Rb$_2$TlCdF$_6$ (space group I4/m, tetragonal) was studied in r²SCAN, where its enthalpy of formation equals -2.5 eV per atom.

Within r²SCAN, Na2Pb2Ge2O7 (space group P-3) is found to have an enthalpy of formation of -1.7 eV per atom.

Within r²SCAN, SrPdCu$_2$Si (space group Imm2, orthorhombic) is found to have an enthalpy of formation of -0.4 eV per atom.

Within r²SCAN, BaIr$_2$BP (space group I4mm, tetragonal) is found to have an enthalpy of formation of -0.8 eV per atom.

Within r²SCAN, Y$_2$NiP (space group Amm2, orthorhombic) is found to have an enthalpy of formation of -1.1 eV per atom.

Within r²SCAN, HfTi3Fe2 (space group P4/mmm) is found to have an enthalpy of formation of -0.1 eV per atom.

Ti$_2$NbIr (space group Ama2, orthorhombic) was studied in r²SCAN, where its enthalpy of formation equals -0.6 eV per atom.

Hg$_{11}$Ga$_4$P$_4$Cl$_{16}$ (space group C2/m, monoclinic) was studied in r2SCAN+rVV10, where its enthalpy of formation equals -0.9 eV per atom.

Within r²SCAN, Pu$_2$Ni$_4$GaSi$_3$ (space group P-4m2, tetragonal) is found to have an enthalpy of formation of -0.7 eV per atom.

Y$_2$MnPt$_3$Ge$_4$ (space group P-4m2, tetragonal) was studied in r²SCAN, where its enthalpy of formation equals -0.9 eV per atom.

CaScGa$_2$ (space group Amm2, orthorhombic) was studied in r²SCAN, where its enthalpy of formation equals -0.5 eV per atom.

LiZnBr$_3$ (space group P2$_1$/m, monoclinic) was studied in r2SCAN+rVV10, where its enthalpy of formation equals -1.3 eV per atom.